Simulation summary

Crystal & Space group & Method & Remark & Result \\
\hline
LiAgAl$_2$Se$_4$ & I$\bar{4}$, #82 & mBJ & - & direction-averaged hole mass m$_h$ (harmonic mean) 1.786 m_e \\
ZrAuCd$_2$ & P4/mmm, #123 & hybrid DFT (HSE06) & without LO-TO splitting & maximum zone-center phonon frequency (no LO-TO splitting) 190 1/cm \\